## La14YIn (P4/mmm, #123)
DFT-r2SCAN results
mean Bader basin volume (La): 35.5 Å³
mean Bader basin volume (Y): 30.5 Å³
mean Bader basin volume (In): 41.2 Å³

## Ca3Ag8 (C2/m)
DFT-r2SCAN results
interband ε2 (0.5 eV): 84
interband ε2 (0.75 eV): 55
interband ε2 (1 eV): 30
interband ε2 (1.25 eV): 16
interband ε2 (1.5 eV): 11
interband ε2 (2 eV): 8.3

## Nb2Ga3 (P4/m, #83)
DFT-r2SCAN results
electrons per atom (filled shells, Nb 4d): 4.4
band centre from the Fermi level (filled shells, Nb 4d): -2.57 eV
electrons per atom (filled shells, Ga 4s): 1.0
band centre from the Fermi level (filled shells, Ga 4s): -7.24 eV
electrons per atom (filled shells, Ga 4p): 2.1
band centre from the Fermi level (filled shells, Ga 4p): -3.91 eV

## Ti2WSn (P4/mmm, #123)
DFT-r2SCAN results
states at the Fermi level: 0.37 per eV per atom

## CaCo2C2 (I4/mmm)
DFT-r2SCAN results
states at the Fermi level: 0.22 per eV per atom

## Sc6SnSe3 (P21/m, #11)
DFT-r2SCAN results
magnetisation: 0.024 T
spin polarisation at Fermi level: 2 %

## SrCaPdZn (R3m)
r2SCAN+rVV10 results
bulk modulus: 29 GPa

## Ba2RhSbO6 (Fm-3m, #225)
DFT-r2SCAN results
field gradient Vzz (Ba): 0.00 ×10²¹ V/m²
field gradient Vzz (Rh): 0.00 ×10²¹ V/m²
field gradient Vzz (Sb): 0.00 ×10²¹ V/m²
field gradient Vzz (O): 15.1 ×10²¹ V/m²
field gradient's asymmetry (O): 0.00
quadrupole coupling size (O): 9.37 MHz

## Tl2SnI4 (Cmmm, #65)
r2SCAN+rVV10 results
nearest neighbours (Sn–I): 3.21 Å
nearest neighbours (Tl–I): 3.44 Å

## Ba3WO6 (P-1, #2)
DFT-r2SCAN results
gap slope with pressure: 11.5 meV/GPa
computed gap slope with log volume: -0.93 eV
computed least direct gap slope with log volume: -1.55 eV
hydrostatic bulk modulus: 81.4 GPa

## SrP2TeO8 (P21/c, #14)
DFT-r2SCAN results
mean electron effective mass: 3.00 electron masses

## ZnAl (R-3m, #166)
DFT-r2SCAN results
nearest neighbours (Zn–Zn): 2.71 Å
nearest neighbours (Zn–Al): 2.76 Å

## Rb2CuTaTe4 (Fddd, #70)
r2SCAN+rVV10 results
electrons per atom (filled shells, Rb 4p): 6.0
band centre from the valence band top (filled shells, Rb 4p): -11.67 eV
electrons per atom (filled shells, Cu 3d): 9.8
band centre from the valence band top (filled shells, Cu 3d): -2.54 eV
electrons per atom (filled shells, Ta 5d): 3.9
band centre from the valence band top (filled shells, Ta 5d): -2.63 eV

## TlMnSeF2 (P4/mmm, #123)
DFT-r2SCAN results
wavelength (dip in reflectance): 680 nm
reflectance (dip in reflectance): 27 %

## YNi3Al9 (R32, #155)
DFT-r2SCAN results
states at the Fermi level per eV per atom of its element (Y 4d): 0.42
states at the Fermi level per eV per atom of its element (Ni 3d): 0.15
states at the Fermi level per eV per atom of its element (Al 3p): 0.12

## CaSn (Cmcm, #63)
DFT-r2SCAN results
absorption of a small sphere in water (400 to 700 nm): 10 μm²/μm³
absorption of a small sphere in water (700 to 1350 nm): 3.9 μm²/μm³